r2SCAN+rVV10 run on (2×1)-reconstructed Si0.5Ge0.5(100) surface with each dimer atom terminated by one chlorine atom, etch step (*Ge)(*Si)GeCl2 + Cl2(g) → (*Ge)GeCl3 + *SiCl (Cl2 breaking the Ge-Si back bond; once the site has reacted with 1 Cl2), at the Ge that starts bonded to Cl at 2.18, Cl at 2.27, Si at 2.44 and Ge at 2.52 Å, whose 2.44 Å bond breaks, 1.22 nm² cell (remark: includes the strain of a crowded layer; one random arrangement of the alloy) finished: ZPE correction to the reaction energy (separated reactants → product) = 0.05 eV
r2SCAN+rVV10 run on Si(100)-(2×1) slab fully H-capped at the dimers, one H per dimer atom, etch step F2(g) → F (on a further Si) + F (on a further Si), with the surface's Si-Si parted (the first reaction of F2 near the Si-Si dimer bond of (*O)2(*SiH)SiH; O inserted in two of its back bonds), surface area of 1.18 nm² per cell finished: zero-point energy correction to the reaction energy, from separated reactants to product = 0.06 eV
r2SCAN+rVV10 run on W(110) with 8.0×10¹⁴ cm⁻² F adsorbed on the terrace, etch step *WOF2 + *F → WOF3(g) (the W is an adatom, and takes F from the terrace), surface area of 1.13 nm² per cell (remark: the open-shell product is less sure) finished: ZPE correction to ΔEr to the separated products = -0.03 eV
r2SCAN+rVV10 run on otherwise H-covered 4H-SiC(000-1), reaction SiH2(g) → SiH2* (addition to dangling bonds; one Si atom bonds to the bare site) at a bare C atom, a neighbouring C bears H, 0.98 nm² cell (remark: a structure isn't fully relaxed) finished: zero-point energy correction to the reaction energy from the separated reactants to the product = 0.14 eV